DFT results

Formula, Space group, Case, Theory, Remark, Result
HfWTi2O8, P-4m2, "Mo substituting for W, 1 in 4", MS-B86bl, doubtful: it includes the strain energy of another functional's geometry, substitution energy E_sub -0.60 eV
Ta3NbMn2, -, "(110) film, about 9 Å thick ({110} on the underlying cubic axes)", HSE06, -, DOS within ~0.2 eV of EF 0.741 states/eV per atom